formula & case & theory & result \\
\hline
gas-phase conversion of W(NH$_2$)$_3$Cl$_3$ to W(NH$_2$)$_4$Cl$_2$ via protonolysis by NH$_3$ with release of HCl & - & ωB97X-D3(BJ) & reacting W-Cl bond length in reactant 1 2.35 Å; W–Cl Mayer bond order in the first reactant (reacting bond) 0.97; q(W) (Hirshfeld, reactant 1) 0.64 e; length of the reacting H–N bond in the second reactant 1.01 Å; Mayer bond order of the reacting H-N bond in the second reactant 1.00 \\
the reactant complex of the gas-phase protolysis W(CH3O)Cl4 + CH3OH → W(CH3O)2Cl3 + HCl & doublet & ωB97X-D3(BJ) & length of the W–Cl bond that is cleaved in the reaction 2.35 Å; W-Cl MBO (bond broken on reaction) 0.93; length of the H–O bond that is cleaved in the reaction 0.97 Å; H-O MBO (bond broken on reaction) 0.91; W–O distance (bond formed in the reaction) 2.20 Å; Mayer bond order for the tungsten–oxygen bond established in the course of the reaction 0.42 \\
exit-channel complex of the gas-phase W(CH$_3$)Cl$_4$ + Al(CH$_3$)$_3$ → W(CH$_3$)$_2$Cl$_3$ + Al(CH$_3$)$_2$Cl ligand exchange & doublet spin state & ωB97X-D3(BJ) & length of the W–Cl bond that is cleaved in the reaction 2.54 Å; W-Cl MBO (bond broken on reaction) 0.55; length of the Al–C bond that is cleaved in the reaction 3.39 Å; Al-C MBO (bond broken on reaction) 0.00; W–C distance (bond formed in the reaction) 2.11 Å; Mayer bond order for the tungsten–carbon bond established in the course of the reaction 1.15 \\